In4BiSb3O8 (space group R-3m, #166) was studied in r2SCAN, where its mass density equals 7.463 g cm⁻³, its mean distance to the closest neighbouring atom equals 2.221 Å, its unit-cell parameter a equals 6.635 Å, its unit cell dimension c equals 20.34 Å, its average nearest-neighbor distance around Bi (CN = 2) equals 2.348 Å and its average nearest-neighbor distance around Sb (CN = 2) equals 2.288 Å.

Within N12, PdPt2NiS8 (space group C2/m, #12) (remark: doubtful: it includes the strain energy of another functional's geometry) is found to have an energy relative to the composition-weighted average of Pt3NiS8 and Pd3NiS8 in their R-3m forms of -0.37 meV per atom.

TaW4Mo (space group P-3m1, #164) was studied in OFR2, where its density of states N(E) averaged over approximately E_F ± 0.4 eV equals 0.434 states/eV per atom.

Within PBEsol, the (110) surface of Hf4RhIn (space group P4/mmm) (6.8 Å film) is found to have a surface formation energy of 1.91 J/m2.